First-principles data

With r2SCAN, we obtain for Nb2C (space group P-3m1, #164) a lattice constant a of 3.132 angstrom and a lattice parameter c of 4.984 angstrom. Experimentally, Nb2C (P-3m1) has a = 3.128, c = 4.974 Å (Mo2C type, pseudohexagonal).

With r2SCAN, we obtain for Pd4NiCuSn2 (space group Pmmm) a lattice constant a of 3.894 angstrom, a b lattice parameter of 4.029 angstrom and a lattice parameter c of 7.703 angstrom.

With HSE06, we obtain for a selenium-on-tungsten substitution in WZnO4 (space group P2/c, #13) (1 of 4 replaced) a lattice constant a of 4.675 angstrom, a b lattice parameter of 5.689 angstrom, a lattice parameter c of 4.868 angstrom, a ⟨dNN⟩ (dopant site, 6-fold coordination) of 1.820 angstrom and a volume change per atom of -2.325 %.

With r2SCAN, we obtain for Zn4Se3Te (space group I-42m) a lattice constant a of 5.779 angstrom and a lattice parameter c of 11.55 angstrom.

Calculations on a tungsten-on-zirconium substitution in ZrTe (space group P-6m2, #187) (1 of 18 replaced) with r2SCAN yield a lattice constant a of 3.800 angstrom, a lattice parameter c of 3.842 angstrom, a ⟨dNN⟩ (dopant site, 6-fold coordination) of 2.856 angstrom and a volume change per atom of -0.974 %.

Calculations on Co4Ru2WNb (space group P4mm, #99) with r2SCAN yield a lattice constant a of 3.695 angstrom, a lattice parameter c of 7.325 angstrom, a density of 11.87 g cm⁻³, a mean NN distance of 2.549 angstrom and a mean separation ⟨d⟩ between niobium and its 12 closest neighbors of 2.625 angstrom.

Calculations on a silicon-on-phosphorus substitution in CuMgP (space group P4/nmm, #129) (x_Si = 25%) with r2SCAN yield a lattice constant a of 3.844 angstrom, a lattice parameter c of 6.154 angstrom, a ⟨dNN⟩ (dopant site, 9-fold coordination) of 2.601 angstrom and a volume change per atom of 1.303 %.

Calculations on a copper-on-silver substitution in AlAgS2 (space group R-3m, #166) (x_Cu = 25%) with HSE06 yield a lattice constant a of 3.542 angstrom, a lattice parameter c of 21.53 angstrom, a ⟨dNN⟩ (dopant site, 2-fold coordination) of 2.216 angstrom and a volume change per atom of -1.366 %.

With r2SCAN, we obtain for an iron-on-ruthenium substitution in Al2RuSc3 (space group P4/mmm, #123) (1 of 4 replaced) a lattice constant a of 3.299 angstrom, a lattice parameter c of 10.02 angstrom, a ⟨dNN⟩ (dopant site, 8-fold coordination) of 2.748 angstrom and a volume change per atom of -0.564 %.

Calculations on a palladium-on-iridium substitution in A15 IrMo3 (1 of 8 replaced) with r2SCAN yield a lattice constant a of 4.968 angstrom, a ⟨dNN⟩ (dopant site, 12-fold coordination) of 2.784 angstrom and a volume change per atom of 0.056 %.

With r2SCAN, we obtain for an aluminum-on-zinc substitution in ZnRh2Y2 (space group Immm, #71) (x_Al = 25%) a lattice constant a of 4.103 angstrom, a b lattice parameter of 5.856 angstrom, a lattice parameter c of 8.270 angstrom, a ⟨dNN⟩ (dopant site, 4-fold coordination) of 2.514 angstrom and a volume change per atom of 0.436 %.

With r2SCAN, we obtain for a phosphorus-on-oxygen substitution (next to 2 Cu) in CuSr2O3 (space group Immm, #71) (1 of 15 replaced) a lattice constant a of 3.622 angstrom, a b lattice parameter of 4.020 angstrom, a lattice parameter c of 12.64 angstrom, a ⟨dNN⟩ (dopant site, 2-fold coordination) of 2.196 angstrom and a volume change per atom of 5.967 %.

Calculations on Zr4As3 (space group I-43d, #220) with r2SCAN yield a lattice constant a of 8.163 angstrom.

With rVV10, we obtain for Ga8Te4Se3S (space group P1) a lattice constant a of 4.001 angstrom, a b lattice parameter of 6.902 angstrom and a lattice parameter c of 16.93 angstrom.

Calculations on In substituting for Hg in CdHgZn2Se4 (space group Pmm2) (1 in 4) with r2SCAN yield a lattice constant a of 4.178 angstrom, a b lattice parameter of 8.339 angstrom, a lattice parameter c of 5.994 angstrom, a ⟨dNN⟩ (dopant site, 4-fold coordination) of 2.640 angstrom and a volume change per atom of 1.270 %.

Calculations on a molybdenum-on-tin substitution in Cu3Au-type SnPd3 (1 of 8 replaced) with r2SCAN yield a lattice constant a of 3.991 angstrom, a ⟨dNN⟩ (dopant site, 12-fold coordination) of 2.784 angstrom and a volume change per atom of -0.814 %.

Calculations on AlIn5As3Sb3 (space group Amm2, #38) with PBEsol yield a lattice constant a of 17.36 angstrom, a b lattice parameter of 5.724 angstrom, a lattice parameter c of 5.902 angstrom, a density of 6.747 g cm⁻³, a mean NN distance of 2.792 angstrom and a minimum nearest-neighbour distance of 2.702 angstrom.

Calculations on a zirconium-on-scandium substitution (14-fold site) in Sc3Mg5 (space group Cmmm, #65) (1 of 12 replaced) with r2SCAN yield a lattice constant a of 7.318 angstrom, a b lattice parameter of 10.03 angstrom, a lattice parameter c of 4.989 angstrom, a ⟨dNN⟩ (dopant site, 14-fold coordination) of 3.291 angstrom and a volume change per atom of -0.539 %.

With HSE06, we obtain for Co2Ge3O8 (space group C2/m, #12) a lattice constant a of 9.841 angstrom, a b lattice parameter of 5.721 angstrom, a lattice parameter c of 4.899 angstrom, a density of 5.678 g cm⁻³, a mean NN distance of 1.888 angstrom and a lattice angle β of the conventional cell of 100.5 deg. Experiment gives Co2Ge3O8 (ordered spinel, P4332) a density of 5.51 g/cm³ (X-ray density).

With r2SCAN, we obtain for Mo15SiSb11 (space group Cm, #8) a lattice constant a of 14.26 angstrom, a b lattice parameter of 10.25 angstrom and a lattice parameter c of 10.07 angstrom.

Calculations on a boron-on-nitrogen substitution (next to 1 Mo and 5 W) in MoW2ZrN2 (space group P4mm, #99) (x_B = 12.5%) with r2SCAN yield a lattice constant a of 3.040 angstrom, a lattice parameter c of 8.451 angstrom, a ⟨dNN⟩ (dopant site, 6-fold coordination) of 2.156 angstrom and a volume change per atom of 0.895 %.

Calculations on ordered MgGa1.5Al0.5O4 (space group R3m, #160) with r2SCAN yield a lattice constant a of 5.844 angstrom and a lattice parameter c of 14.27 angstrom.

With r2SCAN, we obtain for AuCu5Sn4Bi2 (space group P3m1) a lattice constant a of 4.261 angstrom and a lattice parameter c of 15.48 angstrom.

With r2SCAN, we obtain for CuLuC (space group P42/mmc, #131) a lattice constant a of 3.703 angstrom, a lattice parameter c of 6.461 angstrom, a density of 9.390 g cm⁻³, a mean NN distance of 2.053 angstrom and a mean separation ⟨d⟩ between lutetium and its 4 closest neighbors of 2.457 angstrom.